Computed values

Ti$_3$Sb [Pm$\bar{3}$n] | GGA-PBEsol | calculated density 6.448 g/cm³ | mean nearest-neighbour distance 2.652 Å | length of lattice vector a 5.151 Å | mean distance between the titanium site and the 14 closest atoms 2.993 Å; vs experimental value: a = 5.217 Å (A15)
Hf$_2$CO [R3m] | r²SCAN | calculated density 10.46 g/cm³ | mean nearest-neighbour distance 2.098 Å | length of lattice vector a 3.518 Å | lattice constant c 17.10 Å | mean distance between the oxygen site and the 4 closest atoms 2.194 Å
Ag [Fm$\bar{3}$m], -1.5% biaxial strain in the (001) plane | GGA-PBEsol | calculated density 10.85 g/cm³ | mean nearest-neighbour distance 2.824 Å | d$_{min}$(Ag–first shell) 2.824 Å | longest Ag–neighbour distance in the first coordination sphere 2.877 Å | out-of-plane strain normal to (001) 2.175 %; vs experimental value: unstrained Ag (Fm-3m): density = 10.5 g/cm³ (pure)
ScInYN$_3$ [P3m1] | GGA-PBEsol | calculated density 6.372 g/cm³ | mean nearest-neighbour distance 2.304 Å | length of lattice vector a 3.319 Å | lattice constant c 7.942 Å | mean distance between the yttrium site and the 6 closest atoms 2.369 Å
PtTe [P6$_3$/mmc] | GGA-PBEsol | calculated density 12.51 g/cm³ | mean nearest-neighbour distance 2.787 Å | length of lattice vector a 4.226 Å | lattice constant c 5.537 Å | mean distance between the platinum site and the 6 closest atoms 2.793 Å; vs experimental value: a = 4.138, c = 5.461 Å (NiAs type)
rock-salt SrS [Fm$\bar{3}$m] | GGA-PBEsol | calculated density 3.715 g/cm³ | mean nearest-neighbour distance 2.991 Å | length of lattice vector a 5.981 Å | mean distance between the sulfur site and the 6 closest atoms 2.991 Å; vs experimental value: density = 3.7 g/cm³ (NaCl type), a = 6 Å (rock-salt)
B2 YZn [Pm-3m] | GGA-PBEsol | calculated density 5.871 g/cm³ | mean nearest-neighbour distance 3.049 Å | length of lattice vector a 3.521 Å | mean distance between the yttrium site and the 8 closest atoms 3.049 Å; vs experimental value: a = 3.577 Å (CsCl type, 298 K)
WTaCSi [P3m1] | GGA-PBEsol | calculated density 12.97 g/cm³ | mean nearest-neighbour distance 2.297 Å | length of lattice vector a 2.971 Å | lattice constant c 6.781 Å | mean distance between the tantalum site and the 3 closest atoms 2.254 Å
MoCoCu$_2$ [P4mm] | GGA-PBEsol | calculated density 9.724 g/cm³ | mean nearest-neighbour distance 2.485 Å | length of lattice vector a 2.647 Å | lattice constant c 6.872 Å | mean distance between the molybdenum site and the 14 closest atoms 2.736 Å
face-centered cubic Li, +1.2% biaxial strain in the (110) plane | GGA-PBEsol | calculated density 0.564 g/cm³ | mean nearest-neighbour distance 3.016 Å | d$_{min}$(Li–first shell) 3.016 Å | longest Li–neighbour distance in the first coordination sphere 3.095 Å | out-of-plane strain normal to (110) -1.385 %; vs experimental value: unstrained Li (ccp, Fm-3m): density = 0.5445 g/cm³ (78 K)
CuCd [P4/mmm] | r²SCAN | calculated density 9.246 g/cm³ | mean nearest-neighbour distance 2.740 Å | length of lattice vector a 3.106 Å | lattice constant c 3.276 Å | mean distance between the copper site and the 12 closest atoms 2.862 Å
Hf$_2$CN [P4/mmm] | GGA-PBEsol | calculated density 13.52 g/cm³ | mean nearest-neighbour distance 2.273 Å | C–neighbour distance averaged over the 6 closest atoms 2.274 Å | N–neighbour distance averaged over the 6 closest atoms 2.274 Å